First-principles data

Crystal & Space group & System & Method & Calculated direct gap E$_g$,dir [eV] & measured \\
\hline
CaCl$_2$ (calcium chloride) & No. 225 & - & PBE+D3(BJ) & 4.853 & CaCl2 (Pnnm): band gap 10.5 eV (single crystal, XPS and quantum yield) \\
RbCl & Fm-3m & on the lattice of KCl & GW (G0W0 from PBE) & 8.273 & unstrained RbCl (NaCl structure, Fm-3m): band gap 8.5 eV \\
GeHf$_3$O$_8$ & No. 5 & - & r2SCAN meta-GGA & 5.090 & - \\
RbNaLi$_2$O$_2$ & No. 31 & under uniaxial strain of +1.2% in the [001] direction & PBE+D3(BJ) & 1.675 & - \\